Computed values

Y2Co2In (Cmmm) by r2SCAN meta-GGA -> E_form -0.34 eV per atom
Sr3Ga2O6 (I4/mmm), gap: HSE06, wavelength: 589, thickness: 500 by r2SCAN with spin-orbit coupling, by independent particles and with the shift to HSE06's gap, at 589 nm -> refractive index n at 589 nm with SOC (below the direct band gap) 1.928, SOC-included birefringence at 589 nm (if the photon energy is less than the direct gap) 0.052
TaRuSi (Ima2) by r2SCAN meta-GGA -> density 11.82 g/cm^3, decomposition energy (negative if stable) 28 meV atom⁻¹, E_coh 6.99 eV per atom, electronic density of states at the Fermi level N(E_F) 0.58 per eV per atom
Mg2Al2Se5 (P-3m1) by TASK -> calculated energy difference ΔE_g between the smallest direct and fundamental band gaps in TASK 0.10 eV
ZnAlCrO4 (Imma) by Boltzmann equation in r2SCAN+U (remark: without scattering by spins) -> ratio of κ_ph along the most conductive direction to that along the least conductive (300 K, Boltzmann equation, r²SCAN+U) 1.12, κ_lat along the lowest-conductivity axis (T = 300 K, BTE, r²SCAN+U) 31.29 W/m·K, isotropically averaged lattice contribution to the thermal conductivity at 300 K (DFT+U, r2SCAN functional) 33.73 W/m·K
ScGe (Cmcm) by r2SCAN meta-GGA -> G 64 GPa, E-modulus 158 GPa
EuIr2P2 (P3221) by r2SCAN meta-GGA -> mean atomic volume 18.2 Å³ per atom
SrNb6O16 (Amm2) by r2SCANh, of the electrons alone, at long wavelengths -> birefringence Δn 0.333, optical refractive index 2.306
Fe4Al (I4/m) by time-dependent r2SCAN -> main EELS peak energy (TDDFT) 20.9 eV
NaAu3O4 (P21/c) by HSE06 hybrid DFT -> calculated minimum direct band gap 1.69 eV
CuMgInTe3 (C2221) by r2SCAN+rVV10 with the gap of HSE06, with independent particles -> k_film(365 nm) 0.69, index of refraction of the film at 365 nm 2.88
Sc2CdN (Pmmn) by r2SCAN meta-GGA (remark: the magnetic order is undecided) -> site magnetic moment (max.) 0.12 μ_B, spontaneous magnetization 0.10 T, absolute value of the spin polarization at E_F 27 %
Ca2Ge (Pnma) by r2SCAN, without spin-orbit coupling, at 300 K -> electron density-of-states effective mass 0.40 m_0, DOS effective mass m_d* for holes 0.84 m_0
TaGe (Pnma), (110) surface by r2SCAN meta-GGA -> electron work function 4.54 eV
Pd8In2Te (P4/mmm) by r2SCAN meta-GGA -> mean atomic volume 16.9 Å³ per atom
Y5Pd2Al3 (Cmcm) by r2SCAN meta-GGA -> E_form -0.60 eV per atom
Mo3Te4 (R-3), (11-23) surface by r2SCAN meta-GGA -> surface formation energy 0.36 J/m²
AgPS3 (C2/m) by r2SCAN+rVV10 -> E_form -0.24 eV per atom
LiMo2O4 (Imma) by r2SCAN+U+rVV10 -> G 43 GPa, E-modulus 112 GPa
wurtzite ZnSe (P63mc), temperature: 300, grain: 1 by r2SCAN meta-GGA -> κ_L,c(300 K) from DFT (r2SCAN) + phonon BTE 17.51 W/m·K; vs expt.: ZnSe (F-43m): thermal conductivity 20 W/(m K)
NaSr3IrO6 (R-3c), (11-20) surface by r2SCAN meta-GGA -> electron work function 2.27 eV
Mg2Au(101) slab (I4/mcm) by r2SCAN meta-GGA -> surface formation energy 0.90 J/m²
SrCaTi2Ge2O10 (P21) by perturbation theory (r2SCAN) -> AMSET input high-frequency relative permittivity 4.2
AlTa4Te8(511) slab (F-43m) by r2SCAN meta-GGA -> surface formation energy 0.37 J/m²